DFT results

- rhombohedral Ni3Ba (space group R-3m, rhombohedral), (11-20) slab, 10.2 Å thick film: LDA density of electronic states g(E) within roughly 0.2 eV on either side of the Fermi level 1.397 states/eV per atom
- rhombohedral Al4RhYGe2 (space group R-3m, rhombohedral): r2SCAN+D3(BJ)+SOC density of electronic states g(E) within roughly 0.2 eV on either side of the Fermi level 0.226 states/eV per atom
- monoclinic PdLa2Ge2 (space group C2/m, monoclinic), substitutional nickel impurity at the palladium site, 1 out of 6: HSE06 density of electronic states g(E) within roughly 0.4 eV on either side of the Fermi level 0.422 states/eV per atom
- hexagonal Co3FeSc2 (space group P6_3/mmc, hexagonal): r²SCAN (remark: doubtful) B_0 134 GPa